Computed values

We ran r2SCAN+rVV10 on a 2D sheet of LiSbO2 (P4mm) (1 layer thick) (remark: doubtful) and found that its ionization potential (IP) is 4.9 eV.